[PBEsol] CsScSeTe (R3m): elastic constant C13 = 23.11 GPa, elastic constant C33 = 77.34 GPa, elastic constant C44 = 24.38 GPa, isotropic Poisson ratio (VRH) = 0.253, longitudinal wave velocity of the polycrystalline aggregate = 3.592 km/s, transverse wave speed cT in a polycrystalline solid = 2.066 km/s